DFT results

Task: estimate the DFT-PBEsol result for Cu4Br3Cl (P-43m).
Answer: atomic volume 21.0 A^3/atom

Q: What does DFT-PBEsol give for the (100) facet of Co$_{2}$NiSi$_{6}$ (cobalt nickel silicide) (#139) (film 7.5 angstroms in thickness)?
A: The nearest-neighbor distance averaged over all atoms is 2.294 Å, the film thickness measured between the outermost atomic centers is 5.900 Å and the min. internuclear distance is 2.250 Å.